With DFT (r2SCAN), we obtain for a vacancy on an N site with O incorporated, near the interface of SiO2 on Si3N4 (0.7 Å into the amorphous Si3N4 from interface 1) (remark: one site in one model; a metastable level in HSE06; the glass itself may hold the carrier; the same calculation in HSE06 missed its lab check) a Fermi level above the amorphous Si3N4 VBM at which charge states +1 and 0 have equal formation energy of 2.64 eV and a Fermi level above the amorphous Si3N4 VBM at which charge states 0 and -1 have equal formation energy of 2.56 eV.
With HISS, we obtain for N vacancy in the vicinity of the a-Si3N4/a-Al2O3 interface (4.1 Å into the amorphous Si3N4 from interface 2, at a site bonded to 2 Si) (remark: one site in one model; the glass itself may hold the carrier; its rebonding leaves an atom further out short of a bond; not converged with the cell's size; the same calculation in HSE06 missed its lab check) a Fermi level above the amorphous Si3N4 VBM at which charge states +3 and +1 have equal formation energy of 0.77 eV.